crystal & space group & case & theory & remark & result \\
\hline
0°-aligned CdCl$_{2}$-on-ZrSe$_{2}$ heterobilayer shifting laterally from AbC AbC to AbC BcA registry & - & stacking written from the bottom layer up, anion sites capitalized, lattice mismatch fully accommodated by strain & rev-vdW-DF2 & not checked against measurements; sensitive to the choice of valence shells & E$_{b}$ (AbC AbC) 14.87 meV/Å^2; sliding barrier relative to AbC AbC stacking 19.22 meV per unit cell; sliding energy barrier per unit area, starting from AbC AbC stacking 1.545 meV/Å^2; barrier to interlayer sliding from the AbC BcA stacking order 7.35 meV per unit cell; peak shear stress τ$_{max}$, sliding from the AbC AbC stacking 317 MPa \\
ZrN & Fm$\bar{3}$m & freestanding 1.13 nm (110) film, 7-layer slab at 300 K, current in the [1$\bar{1}$0] direction & RPBE on rescaled r2SCAN geometries & not checked against measurements & width-normalized ballistic conductance at ΔE$_{F}$ = -0.2 eV 10.4 G₀/nm; width-normalized ballistic conductance at ΔE$_{F}$ = -0.1 eV 10.6 G₀/nm; width-normalized ballistic conductance at ΔE$_{F}$ = +0.1 eV 11.7 G₀/nm; width-normalized ballistic conductance at ΔE$_{F}$ = +0.2 eV 11.6 G₀/nm \\
β-Ga$_{2}$O$_{3}$ & C2/m & nearest-neighbor Mg$_{\mathrm{Ga}}$–F$_{\mathrm{O}}$ pair, charge +1, spin 1/2, on the O site with 3 Ga at a mean 1.91 Å and the Ga site with 6 O at a mean 2.00 Å, about C1 symmetry, nucleus: Ga with 4 O at 1.80 to 1.92 Å, 1.92 Å from the atom with the most spin & HSE & the isotropic part lacks core polarization & ⁶⁹Ga principal hyperfine coupling constant (smallest in magnitude) -71.8 MHz; gallium-69 hyperfine parameter along the principal axis of second-strongest coupling -76.9 MHz; ⁶⁹Ga principal hyperfine coupling constant (largest in magnitude) -80.0 MHz \\
interstitial O near the interface of SiO2 on 4H-SiC(11-20) & - & 3.5 Å into the amorphous SiO2 from interface 1, bonded to 1 O + 1 Si at charge +1, bonded to 2 Si at charge -2 & TASK & one site in one model; the defect moves or rebonds away from this site; not converged with the cell's size; the same calculation in HSE06 missed its lab check & effective Hubbard correlation energy U of the defect at charge 0 3.21 eV \\
α-Al$_{2}$O$_{3}$ & - & point defect Pb$_{\mathrm{Al}}$, lowest-energy configuration for each charge state & r²SCAN & the supercell may bias an open shell's anisotropy; not checked against measurements & minimum principal component of the elastic dipole tensor for q = 0 (positive = expansive) 18.5 eV; median of the three elastic dipole tensor eigenvalues for the defect with charge 0 (positive when the crystal tends to expand) 28.7 eV; largest eigenvalue of the defect force-dipole tensor at charge 0 (positive when the defect expands the lattice) 28.7 eV \\
Ag_6 on hydroxylated monoclinic HfO$_{2}$($\bar{1}$11), terminal OH density 2.3 nm⁻², bridging OH density 2.3 nm⁻² & - & lowest-energy flat-lying configuration & r2SCAN+rVV10 & - & shortest Ag-Ag internuclear distance in the cluster 2.59 Å; min. distance to a surface oxygen atom 2.26 Å; total Bader charge of the cluster 0.17 e; cluster-projected net spin moment, Hirshfeld scheme 0.0 μ_B; adhesion energy relative to the free cluster frozen in its supported geometry (positive = bound) 4.37 eV \\
one H sitting in an O vacancy of amorphous In-Ge oxide having In:Ge = 5:1 & - & 12 sites able to capture electrons sampled, E$_{F}$ − E$_{CBM}$ = 0 & HISS & a learned potential made the glass; not checked against measurements & sites stable in the +1 charge state, as a share of all sites 100 % \\
MoO2Br2 adsorbed on Si-terminated Mo5Si3(110) & - & - & detailed balance with unit sticking on RPBE//rev-vdW-DF2 & the same calculation in rev-vdW-DF2 missed its lab check on binding energies & log10 of the desorption rate constant in s⁻¹ at 200 °C 9.7; log10 of the desorption rate constant in s⁻¹ at 300 °C 11.3; log10 of the desorption rate constant in s⁻¹ at 400 °C 12.4 \\
α-cristobalite SiO2(101) with 4.9 NH2 per nm² & - & O atom (bonded to N of the surface) of reacted O3 (split into H2NO (with NH2 from the slab, with no bond to the surface) and O2 (on Si)), coverage 0.61 per nm² & r2SCAN on r2SCAN+rVV10 geometries & one of several forms of this termination; the surface is metastable, as it has a lower form; other products may be lower & ground-state Bader charge of O -0.31 e \\
Si dangling bond (backed by two O and one Si) with added Br near the interface of SiO2 on Si(001) (model 2) & - & 0.9 angstroms inside the SiO$_{2}$ (amorphous) from interface 1 & HISS & one site in one model; the defect moves or rebonds away from this site; the site was built around H, so may be tight; a lower structure may be missing; its depth differs with its charge; not checked against measurements & passivation reaction energy referenced to molecular Br$_{2}$ (E$_{F}$ at Si mid-gap, negative = exothermic) -1.29 eV; E(products) − E(reactants) for passivation by HBr yielding 1/2 H$_{2}$, with ε$_{F}$ at silicon midgap -0.72 eV \\
gas-phase dissociation WHEt5⁺ (rearranged) → WEt5⁺ + H & - & - & ωB97M-V//ωB97X-D3(BJ) & not checked against measurements & dissociation energy at 0 K 2.71 eV \\
reaction SiH$_{2}$(SiH$_{3}$)-SiH$_{3}$ + HF$_{2}$⁻ (Si-Si cleavage, aqueous, Si cluster model) & - & 1 further explicit water, etchant at 1 mol/L, associative path & PBE0-D3(BJ)/SMD//B3LYP-D4 & this method missed its lab check; with so few waters the barrier may be far off & effective activation Gibbs energy at 25 °C (maximum rise above the lowest preceding minimum, reactants included) 115.1 kJ/mol; log10 of the Eyring rate constant per bond (s⁻¹) at 25 °C and 1 M etchant -7.4 \\
zinc blende Si$_{0.5}$Ge$_{0.5}$ & - & point defect Ag$_{\mathrm{Si}}$, an ordered alloy, charge +1, spin 1, about Cs symmetry, nucleus: Ge with 4 Si at 2.40 Å, 3.84 Å from the atom with the most spin, mean of 2 alike & DD-PBE0 on HSE06 geometries & - & atomic spin population (Voronoi partitioning) 0.033 electrons \\
HfS2 (P-3m1) with P on 5.56% of the S sites (1.7×10²¹ cm⁻³) & - & neutral dopants periodically arranged in the layered bulk, cell fixed to the undoped r2SCAN+rVV10 one, spin-orbit interaction omitted & TASK on r2SCAN+rVV10 geometries & not checked against measurements; one dopant per cell can't show mixed charge states & number of free holes per dopant atom 1 \\
a Si dangling bond (backed by three O) with Al in place of the Si near the interface of SiO2 on Si0.75Ge0.25(001) strained to Si & - & 3.6 Å into the amorphous SiO2 from interface 2 & r²SCAN & one site in one model; not checked against measurements & passivation reaction energy (negative if exothermic) exchanging atoms with fcc Al and Si (Fermi level at mid-gap of Si0.75Ge0.25) -2.08 eV \\
the gas-phase ion-pair formation e⁻ + VCpF → VF⁺ + Cp⁻ + e⁻ & - & - & B2GP-PLYP-D3(BJ)//ωB97X-D3(BJ) & not checked against measurements & thermochemical threshold E$_{th}$(0 K) 10.12 eV \\
surface step C$_{2}$H$_{5}$* → CH$_{3}$* + CH$_{2}$* on Al-terminated ZrAl$_{3}$(110) with the D0₂₃ structure & - & - & rev-vdW-DF2 & this method missed its lab check & E$_{TS}$ − E$_{IS}$, with the adsorbed reactant as initial state 1.77 eV \\
gaseous Sc(vinyl)Cl2 & - & name: dichloro(vinyl)scandium & G0W0@ωB97X-D3(BJ)//ωB97X-D3(BJ) & not checked against measurements & ionization energy of occupied level 1, counted from the highest, degenerate levels grouped 10.5 eV; ionization energy of occupied level 2, counted from the highest, degenerate levels grouped 11.1 eV; ionization energy of occupied level 3, counted from the highest, degenerate levels grouped 11.7 eV; ionization energy of occupied level 4, counted from the highest, degenerate levels grouped 11.8 eV; ionization energy of occupied level 5, counted from the highest, degenerate levels grouped 12.2 eV; ionization energy of occupied level 6, counted from the highest, degenerate levels grouped 12.7 eV \\
the reaction N2O* → NO* + N* on Mo(110) precovered with 2.9 (CH3)3CN per nm² & - & 1.75 nm² cell & RPBE//rev-vdW-DF2 & - & reverse reaction barrier with respect to separately adsorbed products 2.35 eV; apparent activation energy relative to the gas-phase reactant -1.21 eV \\
adsorbed CHC(O)CC(O)O on Ir(100) & - & - & rev-vdW-DF2 & - & shortest C–Ir bond length between adsorbate and surface 2.08 Å; shortest O–Ir bond length between adsorbate and surface 2.10 Å; internal C-H bond length of the adsorbate 1.10 Å; length of the longest C-C bond within the adsorbed species 1.53 Å; length of the longest C-O bond within the adsorbed species 1.45 Å \\
ZnSe & F$\bar{4}$3m & iron on the zinc site at the undissociated screw dislocation, Burgers vector 1/2⟨110⟩, line along ⟨110⟩, lowest-energy core found, one defect per 16.0 Å of dislocation line & HSE06 on r2SCAN geometries & not checked against measurements & equilibrium charge state q at the dislocation core for E$_{F}$ = E$_{VBM}$ + E$_{g}$/2 0.00 e; most stable charge state in the bulk with the Fermi level at mid-gap 0.00 e; (+1/0) transition level above the bulk valence band maximum for the defect at the dislocation core 0.41 eV; bulk defect level (+1/0) above E$_{v}$ 0.30 eV \\
gaseous CHF2I & - & name: difluoroiodomethane & binary-encounter-Bethe (BEB) theory on G0W0 levels//ωB97X-D3(BJ) & not checked against measurements & electron-impact ionisation rate coefficient for Maxwellian electrons at kT = 2 eV 2.7e-16 m³/s; electron-impact ionisation rate coefficient for Maxwellian electrons at kT = 3 eV 2.1e-15 m³/s; electron-impact ionisation rate coefficient for Maxwellian electrons at kT = 5 eV 1.3e-14 m³/s; electron-impact ionisation rate coefficient for Maxwellian electrons at kT = 10 eV 6.5e-14 m³/s \\
cubic Y$_{2}$O$_{3}$ & - & nearest-neighbor V$_{\mathrm{O}}$–Zr$_{\mathrm{Y}}$ pair, charge 0, spin 1/2, on the Y site with 6 O at a mean 2.28 Å, about C1 symmetry, nucleus: Y with 5 O at 2.26 to 2.32 Å, 3.75 Å from the atom with the most spin & PBEsol on HSE06 geometries & - & atomic spin population (Voronoi partitioning) 0.142 electrons \\
TiSi & Pnma & He$_{\mathrm{i}}$ migration, highest saddle point along the three-dimensional migration path, He adjacent to 1 Ti and 1 Si & r²SCAN & - & lower vibrational energy ħω of He perpendicular to the migration path (host atoms fixed) 84 meV; upper local-mode energy ħω_⊥ of helium transverse to the path (frozen host) 146 meV \\
amorphous Ga-Zn mixed oxide with a molar Ga-to-Zn ratio of 1:5 & - & Zn atom (bonded to 4 O at 1.89 to 1.99 Å), no defects, quench #6 & LAK on r2SCAN geometries & such values missed their lab check; a learned potential made the glass & ⁶⁷Zn quadrupole coupling constant (C_Q) 17.7 MHz \\
amorphous oxide with a metal composition of In:Ga:Zn = 3:1:1 & - & metal with a share of the trapped electrons at interstitial H (charge -1; with two electrons trapped on metals) & HSE06 ΔSCF on r2SCAN geometries & not checked against measurements; a learned potential made the glass; most sites may ionize in a larger cell; some sites aren't minima in HSE06; most sites include a lasting rearrangement of the glass; most sites are probably less stable than at charge +1 & 1σ spread of the In 3d core-level binding-energy shift over 38 sites where that atom is In 0.29 eV \\
amorphous In$_{3}$GaZn$_{2}$O$_{8}$ capped with amorphous Al$_{2}$O$_{3}$ & - & Al atom (bonded to 5 O at 1.80 to 2.01 Å; 3.2 Å from the defect's centre; 1.8 Å into the amorphous Al2O3 from the interface) at an O vacancy (charge +2; 2.1 Å into the amorphous Al2O3 from the interface) in a stack & r2SCAN ΔSCF on HSE06 geometries & atoms' shifts narrowly missed their lab check; one small model of the interface; includes a wider rearrangement of the stack; atoms move off their sites; the frozen core made Al's shifts 12% off in test molecules & ΔE$_{B}$(Al 2p) relative to the same atom in the defect-free system 1.08 eV \\
tungstenite (WS$_{2}$) & P6$_{3}$/mmc & nearest-neighbor C$_{\mathrm{S}}$–C$_{\mathrm{S}}$ pair, 2H polytype, at the measured lattice, charge 0, D3h symmetry, local vibrational mode: the highest of 5, shared by the defect's C and C, 2-fold degenerate & r²SCAN & - & Δω$_{harm}$ (¹²C→¹³C at both defect C atoms) -26.9 cm^-1 \\
amorphous In-Ga mixed oxide with a molar In-to-Ga ratio of 1:5 & - & O atom (bonded to 3 Ga; 2.74 Å from the defect) at interstitial H (charge -1; as a hydroxyl; nearest metals Ga at 2.5 Å, In at 2.7 Å, Ga at 2.7 Å, Ga at 2.9 Å and Ga at 2.9 Å) & HSE06 on r2SCAN geometries & such values missed their lab check; a learned potential made the glass; metals trap two of the electrons, and in HSE06 such forms are almost never as stable as charge +1 & electric quadrupole coupling constant C_Q of the O-17 nucleus 5.82 MHz \\
elementary step SiH$_{3}$N(CH$_{3}$)$_{2}$* → SiH$_{2}$N(CH$_{3}$)$_{2}$* + H* on CoSi$_{2}$(111) (Si termination) with 1,4-diisopropyl-1,4-diazabutadiene pre-adsorbed at 0.7 per nm² & - & 1.49 nm² cell, iPr-dad: 1,4-diisopropyl-1,4-diazabutadiene & harmonic transition-state theory on optB88-vdW//rev-vdW-DF2 & the same calculation in rev-vdW-DF2 missed its lab check on clean surfaces' barriers; any barrier to entering the layer is left out; the saddle is mainly another motion than the bond's breaking; may be too fast, as any rise to the separated fragments isn't counted & log10(reaction probability per collision from the gas) at 300 °C, site blocking by the layer ignored -1.9 \\
SiHI2 adsorbed on Si-terminated TaSi2(10-12) precovered with 7.9 CH3O per nm² & - & 1.53 nm² cell & RPBE//rev-vdW-DF2 & the same calculation in rev-vdW-DF2 missed its lab check on clean surfaces; the surface itself rearranges; the layer rearranges into a lower form than its reference; an adsorbed state may be short-lived; the search may have missed a lower arrangement of the layer; may include a further rebuilding of the surface & change in adsorption energy relative to the clean surface (positive = weaker binding) 2.02 eV \\
W$_{2}$C & P$\bar{3}$1m & Re dissolved, Δμ$_{i}$ ≤ 0 and vacancy E$_{f}$ ≥ 0 as the only bounds on the rich limits, no limits from other compounds & optB86b-vdW on r2SCAN geometries & the same calculation in r2SCAN missed its lab check & W-rich equilibrium activation enthalpy of diffusion via V_W, with its most stable site as the zero of energy 4.16 eV; equilibrium activation energy Q for diffusion via W vacancies in the C-rich limit, measured from its lowest-energy site 4.08 eV \\